First-principles data

Compound	Case	Method	Remark	Segregation energy at the SiC fracture surface relative to substitutional solute in bulk Al<sub>3</sub>Sc (negative if favourable) [eV]
Cl on Sc sites at the coincidence-matched interface of Si-terminated 3C-SiC(111) with Al<sub>3</sub>Sc(111)	1 solute per 1.16 nm², 4:13 surface unit cell match, twist angle 13.9°, SiC strain 4.1% and 4.1%	DFT-r2SCAN	not checked against measurements; an idealized interface, with no sites tried inside the SiC; the conductor would break within itself first; includes a transfer of charge that parted faces wouldn't have	-4.01